First-principles data

Ni$_{12}$Cu$_{2}$Si$_{7}$ [P$\bar{6}$, No. 174]; r2SCAN; Im ε$_{inter}$ at ħω = 0.5 eV 39; Im ε$_{inter}$ at ħω = 0.75 eV 34; Im ε$_{inter}$ at ħω = 1 eV 26; Im ε$_{inter}$ at ħω = 1.25 eV 24; Im ε$_{inter}$ at ħω = 1.5 eV 23; Im ε$_{inter}$ at ħω = 2 eV 17
Mg$_{4}$Bi$_{3}$ [I$\bar{4}$3d, No. 220]; r2SCAN+rVV10; Im ε$_{inter}$ at ħω = 3 eV 22; Im ε$_{inter}$ at ħω = 5 eV 5.6